CoRuP [P-62m, No. 189] was studied in DFT-r2SCAN, where its atomic volume equals 11.6 A^3/atom.
Within r2SCAN+rVV10, LaInTe2 [R-3m, No. 166] is found to have an atomic volume of 36.5 A^3/atom.